Calculated properties

formula & space group & case & expt. & theory & remark & calculated electronic band gap [eV] \\
\hline
Bi$_{2}$SrO$_{4}$ & C2/m, monoclinic & under biaxial strain of -1% in the (100) plane & - & BLYP+D3 & - & 2.81 \\
ScNbRuIn & P4mm & +1.6% uniaxial strain along [100], other dimensions held & - & PBEsol & - & 0.00 \\
B4NP2As & Pmm2 & - & - & r²SCAN0 & - & 1.89 \\
Al$_{3}$In$_{3}$PSb$_{5}$ & Pmm2, orthorhombic & at the lattice parameters of In$_{3}$Ga$_{3}$PSb$_{5}$ & - & PBEsol & - & 0.00 \\
Sr2CoCuP2 & P-6m2 & - & - & MS0 & - & 0.00 \\
Co$_{4}$Ir$_{2}$MoTa & Cmmm, orthorhombic & -0.75% [001] uniaxial strain & - & PBEsol & - & 0.00 \\
Co$_{4}$ZrHf$_{2}$Ge$_{2}$Si$_{2}$ & Immm, orthorhombic & - & - & HSE06 & - & 0.00 \\
Pb$_{2}$GeO$_{4}$ & I4/mmm, tetragonal & at a pressure of 16 GPa & - & HSE06 & - & 2.45 \\
Al$_{2}$PdCo$_{2}$IrMn$_{2}$ & Imma, orthorhombic & - & - & PBEsol & - & 0.00 \\
ordered Cs$_{0.5}$Rb$_{0.5}$H & P4/mmm, tetragonal & (110) biaxial strain, ε$_{∥}$ = +2.4%, ε$_{⊥}$ = 0 & - & GW (G0W0@PBE) & - & 4.35 \\
Au$_{4}$Ti & I4/m, tetragonal & +1.5% [110] uniaxial strain & - & HSE06 & - & 0.00 \\
ordered Hf$_{0.5}$Zr$_{0.5}$SSe & P2/m, monoclinic & - & - & HSE06+D3(BJ) & - & 1.15 \\
AgMgCl$_{3}$ & R$\bar{3}$, rhombohedral & - & - & HSE06 & - & 4.56 \\
C12H16Cl2AuN4O2 & P-1, no. 2 & - & - & r2SCAN & doubtful: a missing or small moment may come from starting with too little spin, or none & 0.00 \\
Zn$_{2}$NiO$_{4}$ & Imma, orthorhombic & under biaxial strain of -1.5% in the (010) plane & - & PBEsol+DMFT & - & 0.00 \\
PbRbIBr$_{2}$ & Cmc2$_{1}$, orthorhombic & - & - & PBEsol & - & 2.61 \\
TaCa$_{2}$ScO$_{6}$ & P4/mmm, tetragonal & - & - & r2SCAN & - & 2.37 \\
Al$_{2}$CuPt & Cmme, orthorhombic & - & - & HSEsol+SOC & - & 0.00 \\
C$_{2}$H$_{6}$Zn & P2$_{1}$/c, monoclinic & at a pressure of 8 GPa & - & HSE12 & - & 5.28 \\
ordered Hf$_{0.8}$Zr$_{0.2}$S$_{0.2}$Se$_{1.8}$ & Cm, monoclinic & - & - & HSE06+D3 & - & 1.16 \\
Ag$_{3}$SO$_{4}$F & P$\bar{4}$3m, cubic & - & - & HSE06 & - & 2.59 \\
Zr3Se2 & I4/mmm & at 4.5 GPa & - & sX-LDA & - & 0.00 \\
beta-CuCNS & R3m & +1.6% uniaxial strain along [11-20] & CuCNS (β, R3m): optical gap = 3.6 eV (p-type, absorption edge at 345 nm, diffuse reflectance) & HSE06 & - & 3.52 \\
Li2CuSbS4 & Pc & +2% biaxial strain in the (001) plane, other dimensions held & - & HSE06 & - & 2.06 \\
AuGaSe2 & R-3m & - & - & PBEsol & - & 0.00 \\
As$_{2}$OS$_{2}$ & P4/nmm, tetragonal & - & - & HISS & doubtful: the k-points may have missed a band edge, or a crossing of bands & 0.24 \\
Al$_{2}$Cu$_{6}$CoAg$_{3}$ & Cm, monoclinic & - & - & HSE03 & - & 0.00 \\
Mo2VReTe8 & Imm2 & +2% biaxial strain in the (010) plane, other dimensions held & - & HSE06 & - & 0.68 \\
Mo$_{5}$Hf & Cmmm, orthorhombic & at the lattice parameters of VMo$_{5}$ & - & HSE06 & - & 0.00 \\
BaCa3Rh6Cu2 & R3m & -1.2% uniaxial strain along [0001] & - & SOGGA11 & - & 0.00 \\
Ba3W2O9 & R-3m & at 1.5 GPa & - & PBEsol & - & 2.75 \\
AuPdTaMg & P4mm, tetragonal & - & - & PBEsol+DMFT & - & 0.00 \\